Within r2SCAN, Ca$_{8}$Rh$_{3}$Au$_{2}$ (Cmmm, No. 65) is found to have an imaginary part of the interband dielectric function at 3 eV of 6.0 and an imaginary part of the interband dielectric function at 5 eV of 5.2.
Within r2SCAN, NiRuP4 (P2/m) is found to have an imaginary part of the interband dielectric function at 3 eV of 21 and an imaginary part of the interband dielectric function at 5 eV of 13.